Calculated properties

[r2SCAN with a full core hole] amorphous-phase In2O3, O atom (neighbours In at 2.17 Å (which has 5 O), In at 2.18 Å (6 O), In at 2.25 Å (6 O), In at 2.31 Å (7 O)), pristine, quenched model 6, 1 eV broadening, energies calibrated against the measured ZnO peak (remark: not checked against measurements; a learned potential made the glass): O K-edge XAS peak cross-section (1st of 4 peaks) = 1.24 Mb, O K-edge XAS peak cross-section (peak 2 of 4) = 0.60 Mb, O K-edge XANES peak cross-section (peak 3 of 4) = 0.81 Mb, σ_peak (O K-edge, peak 4 of 4) = 0.41 Mb
[r2SCAN with half a core hole] InGaZnO4 (amorphous, quench rate = 3 K/ps), O atom (neighbours Ga at 1.90 Å (which has 4 O), Ga at 1.98 Å (5 O), In at 2.20 Å (5 O), In at 2.23 Å (5 O); 2.24 Å from the defect) at an O vacancy (charge +2; the missing O was bonded to 3 In; nearest metals In at 1.9 Å, In at 2.3 Å, In at 2.3 Å, Ga at 3.0 Å and Ga at 3.5 Å), broadening of 1 eV, energy axis shifted so the ZnO peak matches experiment (remark: not checked against measurements; a learned potential made the glass): O K-edge XAS peak cross-section (1st of 2 peaks) = 1.19 Mb, O K-edge XAS peak cross-section (peak 2 of 2) = 1.19 Mb
[r2SCAN with a full core hole] a-Ga-Zn-O (cation ratio Ga:Zn = 1:5), O atom (neighbours Zn at 1.80 Å (which has 3 O), Ga at 1.91 Å (4 O), Zn at 2.08 Å (4 O); 2.21 Å from the defect) at an O vacancy (charge +2; the missing O was bonded to 1 Ga and 3 Zn; nearest metals Ga at 2.0 Å, Zn at 2.1 Å, Zn at 2.6 Å, Zn at 2.7 Å and Ga at 3.2 Å), broadening of 1 eV, energy axis shifted so the ZnO peak matches experiment (remark: not checked against measurements; a learned potential made the glass): O K-edge XAS peak cross-section (1st of 4 peaks) = 1.06 Mb, O K-edge XAS peak cross-section (peak 2 of 4) = 0.94 Mb, O K-edge XANES peak cross-section (peak 3 of 4) = 0.50 Mb, σ_peak (O K-edge, peak 4 of 4) = 0.64 Mb
[r2SCAN with half a core hole] a-Ga-Zn-O (cation ratio Ga:Zn = 5:1), O atom (neighbours Ga at 1.87 Å (which has 5 O), Ga at 1.95 Å (6 O), Ga at 1.98 Å (5 O), Ga at 2.34 Å (4 O); 3.74 Å from the defect) at an O vacancy (charge 0; the missing O was bonded to 3 Ga; nearest metals Ga at 1.5 Å, Ga at 1.6 Å, Ga at 2.2 Å, Ga at 3.1 Å and Zn at 3.5 Å), broadening of 1 eV, energy axis shifted so the ZnO peak matches experiment (remark: not checked against measurements; a learned potential made the glass): O K-edge XAS peak cross-section (1st of 4 peaks) = 1.31 Mb, O K-edge XAS peak cross-section (peak 2 of 4) = 0.89 Mb, O K-edge XANES peak cross-section (peak 3 of 4) = 0.88 Mb, σ_peak (O K-edge, peak 4 of 4) = 0.52 Mb
[r2SCAN with a full core hole] amorphous-phase Ga2O3, O atom (neighbours Ga at 1.82 Å (which has 4 O), Ga at 1.89 Å (4 O), Ga at 1.93 Å (4 O)), pristine, quenched model 5, 1 eV broadening, energies calibrated against the measured ZnO peak (remark: not checked against measurements; a learned potential made the glass): O K-edge XAS peak cross-section (1st of 2 peaks) = 1.14 Mb, O K-edge XAS peak cross-section (peak 2 of 2) = 1.19 Mb
[r2SCAN with a full core hole] a-In-Zn-O (cation ratio In:Zn = 1:5), O atom (neighbours Zn at 1.88 Å (which has 4 O), Zn at 1.90 Å (4 O), Zn at 1.94 Å (4 O)), pristine, quenched model 6, 1 eV broadening, energies calibrated against the measured ZnO peak (remark: not checked against measurements; a learned potential made the glass): O K-edge XAS peak cross-section (1st of 3 peaks) = 0.97 Mb, O K-edge XAS peak cross-section (peak 2 of 3) = 0.59 Mb, O K-edge XANES peak cross-section (peak 3 of 3) = 0.57 Mb
[r2SCAN with half a core hole] non-crystalline In–Ga–Zn oxide with [In]:[Ga]:[Zn] = 1:3:2, O atom (neighbours Ga at 1.83 Å (which has 4 O), Zn at 1.97 Å (4 O), In at 2.20 Å (6 O)), pristine, quenched model 8, 1 eV broadening, energies calibrated against the measured ZnO peak (remark: not checked against measurements; a learned potential made the glass): O K-edge XAS peak cross-section (1st of 3 peaks) = 1.20 Mb, O K-edge XAS peak cross-section (peak 2 of 3) = 0.90 Mb, O K-edge XANES peak cross-section (peak 3 of 3) = 0.59 Mb
[LAK with a full core hole on r2SCAN geometries] a-Ga-Zn-O (cation ratio Ga:Zn = 1:2), mean spectrum of 8 random O atoms, pristine, quenched model 4, 1 eV broadening, energies calibrated against the measured ZnO peak (remark: not checked against measurements; a learned potential made the glass): peak photoabsorption cross section in the single-peaked O K-edge spectrum = 1.02 Mb
[r2SCAN with half a core hole] non-crystalline In–Ga–Zn oxide with [In]:[Ga]:[Zn] = 1:3:6, O atom (of a hydroxyl; neighbours Ga at 1.87 Å (which has 5 O), Zn at 2.05 Å (4 O); H at 1.022 Å; 1.02 Å from the defect) at interstitial H (charge +1; as a hydroxyl; nearest metals Ga at 2.4 Å, Ga at 2.5 Å, Zn at 2.6 Å, Zn at 2.7 Å and Ga at 2.9 Å), broadening of 1 eV, energy axis shifted so the ZnO peak matches experiment (remark: not checked against measurements; a learned potential made the glass): O K-edge XAS peak cross-section (1st of 3 peaks) = 0.69 Mb, O K-edge XAS peak cross-section (peak 2 of 3) = 0.74 Mb, O K-edge XANES peak cross-section (peak 3 of 3) = 1.54 Mb
[r2SCAN with half a core hole] amorphous In-Ga oxide (In:Ga = 1:1), O atom (neighbours Ga at 1.88 Å (which has 4 O), In at 2.08 Å (5 O), In at 2.18 Å (5 O)), defect-free, quenched sample 6, 1 eV broadening, energy scale calibrated to ZnO's measured peak (remark: not checked against measurements; a learned potential made the glass): O K-edge XAS peak cross-section (1st of 3 peaks) = 1.37 Mb, O K-edge XAS peak cross-section (peak 2 of 3) = 0.75 Mb, O K-edge XANES peak cross-section (peak 3 of 3) = 0.96 Mb
[r2SCAN with half a core hole] a-Ga-Zn-O (cation ratio Ga:Zn = 1:1), O atom (neighbours Ga at 1.83 Å (which has 4 O), Ga at 1.86 Å (4 O), Zn at 1.94 Å (4 O)), pristine, quenched model 4, 1 eV broadening, energies calibrated against the measured ZnO peak (remark: not checked against measurements; a learned potential made the glass): peak photoabsorption cross section in the single-peaked O K-edge spectrum = 1.23 Mb
[LAK with a full core hole on r2SCAN geometries] a-In-Zn-O (cation ratio In:Zn = 2:1), O atom (neighbours Zn at 2.01 Å (which has 5 O), In at 2.10 Å (6 O), In at 2.18 Å (6 O), In at 2.23 Å (6 O)), pristine, quenched model 4, 1 eV broadening, energies calibrated against the measured ZnO peak (remark: not checked against measurements; a learned potential made the glass): O K-edge XAS peak cross-section (1st of 2 peaks) = 0.80 Mb, O K-edge XAS peak cross-section (peak 2 of 2) = 0.95 Mb
[r2SCAN with half a core hole] non-crystalline In–Ga–Zn oxide with [In]:[Ga]:[Zn] = 10:1:1, O atom (neighbours In at 2.08 Å (which has 5 O), In at 2.22 Å (5 O), In at 2.25 Å (5 O), In at 2.36 Å (6 O)), pristine, quenched model 5, 1 eV broadening, energies calibrated against the measured ZnO peak (remark: not checked against measurements; a learned potential made the glass): O K-edge XAS peak cross-section (1st of 3 peaks) = 1.43 Mb, O K-edge XAS peak cross-section (peak 2 of 3) = 0.92 Mb, O K-edge XANES peak cross-section (peak 3 of 3) = 0.76 Mb
[r2SCAN with a full core hole] a-In-Zn-O (cation ratio In:Zn = 1:2), O atom (neighbours Zn at 1.97 Å (which has 4 O), Zn at 2.01 Å (4 O), In at 2.15 Å (6 O), Zn at 2.20 Å (4 O); 3.18 Å from the defect) at an O vacancy (charge 0; the missing O was bonded to 2 In and 2 Zn; nearest metals In at 1.7 Å, Zn at 2.1 Å, Zn at 2.4 Å, In at 2.6 Å and Zn at 3.2 Å), broadening of 1 eV, energy axis shifted so the ZnO peak matches experiment (remark: not checked against measurements; a learned potential made the glass; it may ionize in a larger cell): O K-edge XAS peak cross-section (1st of 4 peaks) = 0.99 Mb, O K-edge XAS peak cross-section (peak 2 of 4) = 0.65 Mb, O K-edge XANES peak cross-section (peak 3 of 4) = 0.82 Mb, σ_peak (O K-edge, peak 4 of 4) = 0.44 Mb
[r2SCAN with half a core hole] non-crystalline In–Ga–Zn oxide with [In]:[Ga]:[Zn] = 2:2:1, O atom (of a hydroxyl; neighbours Ga at 1.87 Å (which has 4 O), Ga at 2.05 Å (5 O); H at 0.997 Å; 1.0 Å from the defect) at interstitial H (charge +1; as a hydroxyl; nearest metals Ga at 2.2 Å, Ga at 2.5 Å, Ga at 2.7 Å, In at 2.8 Å and Ga at 3.3 Å), broadening of 1 eV, energy axis shifted so the ZnO peak matches experiment (remark: not checked against measurements; a learned potential made the glass): O K-edge XAS peak cross-section (1st of 3 peaks) = 1.06 Mb, O K-edge XAS peak cross-section (peak 2 of 3) = 1.09 Mb, O K-edge XANES peak cross-section (peak 3 of 3) = 1.31 Mb
[r2SCAN with a full core hole] amorphous In-Zn oxide (In:Zn = 5:1), O atom (neighbours In at 2.15 Å (which has 5 O), In at 2.17 Å (6 O), In at 2.18 Å (5 O), Zn at 2.24 Å (5 O)), defect-free, quenched sample 1, 1 eV broadening, energy scale calibrated to ZnO's measured peak (remark: not checked against measurements; a learned potential made the glass): O K-edge XAS peak cross-section (1st of 3 peaks) = 0.95 Mb, O K-edge XAS peak cross-section (peak 2 of 3) = 0.84 Mb, O K-edge XANES peak cross-section (peak 3 of 3) = 0.60 Mb